First-principles data

Formula & Symmetry & System & Method & Remark & Substitution energy E$_{sub}$ [eV] \\
\hline
Ta3B2 & P4/mbm & Na substituting for Ta (12-fold site), 1 in 18 & BEEF-vdW & doubtful: it includes the strain energy of another functional's geometry & 4.14 \\
hexagonal Ni$_{2}$Ge & P6$_{3}$/mmc & Sb-on-Ge substitution (Sb$_\text{Ge}$), 1 out of 12 & GGA-PBEsol & - & 0.86 \\